SCAN+rVV10 predicts that Bi2Pb3Se6 (space group R-3m) has a mean atomic volume of 28.9 Å³ per atom.

WC gives Pt3TiZr2GeSi2 (space group Imm2) a calculated band gap of 1.17 eV.